Mn2CoGa [#216], Cr dopant on a Ga site, substitution level 1/8 by DFT (r2SCAN) (remark: doubtful: the run may have ended in a false, metastable or unconverged electronic or spin state) -> ΔE_sub 1.42 eV
Ca3SbBr3 [#221] by DFT (r2SCAN) -> absorption edge at α = 10 μm⁻¹ 2.486 eV, optical reflectance for 589 nm light 20.13 %, refractive index at 589 nm 2.611, refractive index at 193 nm 2.075, Im(ñ) at 193 nm 0.827
Cs2RbNbOF5 [#107], (100) surface, 9.9 Å thick film by DFT (r2SCAN) -> E_vac − EF 1.71 eV
SiBi4Te7 [P-3m1], Sn substituting for Bi (site 1 of 2), 1 in 16 by hybrid DFT (HSE06) -> calculated largest energy gap near the Fermi level 0.607 eV, calculated energy gap between occupied and unoccupied states 0.000 eV